According to HSE06, a substitutional antimony atom neighboring a substitutional tellurium atom in Si-I (in its lowest form at each charge) has a ΔE_form at ε_vol = -1.5% (hydrostatic), q = +1, EF at VBM of 218 meV, a ΔE_form at ε_vol = +1.5% (hydrostatic), q = +1, EF at VBM of -214 meV, a ΔEf at -2% biaxial strain in the (001) plane, lowest-energy defect orientation, q = +1, EF = E_VBM of 436 meV, a ΔEf at +2% biaxial strain in the (001) plane, lowest-energy defect orientation, q = +1, EF = E_VBM of -213 meV, a change in defect formation energy at -1% strain under uniaxial stress along [110] for charge state +1, most favorable orientation, Fermi level at the VBM of 134 meV and a change in defect formation energy at +1% strain under uniaxial stress along [110] for charge state +1, most favorable orientation, Fermi level at the VBM of -71 meV. According to HSE06, a carbon dopant on an aluminum site neighboring a vacant aluminum site in α-Al2O3 (in its lowest form at each charge) (remark: the supercell may bias an open shell's anisotropy; not checked against measurements) has a ΔE_form at ε_vol = -1.5% (hydrostatic), q = -1, EF at VBM of 123 meV, a ΔE_form at ε_vol = +1.5% (hydrostatic), q = -1, EF at VBM of -150 meV, a formation energy at -2% (001) biaxial strain relative to the unstrained crystal, charge state -1, Fermi level at the valence band maximum of -227 meV, a formation energy at +2% (001) biaxial strain relative to the unstrained crystal, charge state -1, Fermi level at the valence band maximum of -206 meV, a change in defect formation energy at -1% strain under uniaxial stress along [100] for charge state -1, most favorable orientation, Fermi level at the VBM of -60 meV and a change in defect formation energy at +1% strain under uniaxial stress along [100] for charge state -1, most favorable orientation, Fermi level at the VBM of -53 meV. According to HSE06, Li on Al's site next to Zn on Al's site in wurtzite AlN (space group P63mc) (in its lowest form at each charge) (remark: the pair may not be bound; not checked against measurements) has a ΔE_form at ε_vol = -1.5% (hydrostatic), q = -2, EF at VBM of 156 meV, a ΔE_form at ε_vol = +1.5% (hydrostatic), q = -2, EF at VBM of -165 meV, a formation energy at -2% (001) biaxial strain relative to the unstrained crystal, charge state -2, Fermi level at the valence band maximum of 746 meV, a formation energy at +2% (001) biaxial strain relative to the unstrained crystal, charge state -2, Fermi level at the valence band maximum of -831 meV, a change in defect formation energy at -1% strain under uniaxial stress along [100] for charge state -2, most favorable orientation, Fermi level at the VBM of 143 meV and a change in defect formation energy at +1% strain under uniaxial stress along [100] for charge state -2, most favorable orientation, Fermi level at the VBM of -152 meV. According to HSE06, a nitrogen dopant on an oxygen site neighboring a scandium dopant on a hafnium site in o-HfO2 (space group Pca21) (in its lowest form at each charge) (remark: the supercell may bias an open shell's anisotropy; not checked against measurements) has a ΔE_form at ε_vol = -1.5% (hydrostatic), q = +3, EF at VBM of 144 meV, a ΔE_form at ε_vol = +1.5% (hydrostatic), q = +3, EF at VBM of -163 meV, a formation energy at -2% (001) biaxial strain relative to the unstrained crystal, charge state +3, Fermi level at the valence band maximum of 306 meV, a formation energy at +2% (001) biaxial strain relative to the unstrained crystal, charge state +3, Fermi level at the valence band maximum of -342 meV, a change in defect formation energy at -1% strain under uniaxial stress along [100], charge state +3, Fermi level at the VBM of 68 meV and a change in defect formation energy at +1% strain under uniaxial stress along [100], charge state +3, Fermi level at the VBM of -72 meV.